{"compound": "TiSiO4", "space_group": "F-43m", "system": "(100) surface, ending in half a plane of O over Si, from the bulk band edges", "method": "r2SCAN", "EA [eV]": 3.6}
{"compound": "alarsite (aluminum orthoarsenate)", "system": "(10-10) slab, terminated by half a layer of AlAs over 2 O, from the bulk band edges", "method": "HSE06", "EA [eV]": 3.1}
{"compound": "double perovskite Ba2YSbO6", "system": "(110) slab, terminated by 2 O over Ba2YSbO2, from the bulk band edges", "method": "HSE06", "EA [eV]": 1.0}
{"compound": "spinel Yb2MgS4", "system": "(111) slab, terminated by half a layer of Yb over Mg, from the bulk band edges", "method": "r2SCAN", "EA [eV]": 4.9}
{"compound": "YCu2O4", "space_group": "I41/a", "system": "(110) slab, terminated by half a layer of Y over O, from the bulk band edges", "method": "HSE06", "EA [eV]": 3.7}
{"compound": "SrCuSeF", "space_group": "P4/nmm", "system": "(101) surface, ending in Se over CuF, from the bulk band edges", "method": "HSE06", "EA [eV]": 2.4}
{"compound": "NaMo6Cl13", "space_group": "P-1", "system": "(100) slab, terminated by Na over Cl, from the bulk band edges", "method": "HSE06", "EA [eV]": 3.5}
{"compound": "Ni3Sb4O6F6", "space_group": "I-43m", "system": "(110) slab, terminated by half a layer of Ni2F2 over Sb, from the bulk band edges", "method": "r2SCAN+U", "EA [eV]": 2.8}